HSE06+SOC run on Ge/GaP₀.₆₂₅As₀.₃₇₅ heterojunction on a (110) Ge substrate finished: hole barrier from the first layer into the second = 0.757 eV, theoretical first layer's gap = 0.716 eV, theoretical second layer's gap = 1.69 eV
HSE06+SOC run on Al₀.₈₇₅In₀.₁₂₅N/AlN heterojunction on a (0001) AlN substrate (remark: this method failed a lab check: barrier for holes) finished: hole barrier from the first layer into the second = 0.306 eV
HSE06+SOC run on Al0.6875Ga0.3125N/Al0.3125Ga0.6875N on AlN(10−10) (remark: this method failed a lab check: barrier for holes) finished: hole barrier from the first layer into the second = -0.345 eV
a dielectric-dependent hybrid+SOC run on β-Al₀.₂₅In₀.₅Ga₁.₂₅O₃/β-Ga₁.₇₅In₀.₂₅O₃ heterojunction on a (001) β-Al₀.₂₅In₀.₅Ga₁.₂₅O₃ substrate (remark: this method failed a lab check: barrier for holes) finished: hole barrier from the first layer into the second = 0.115 eV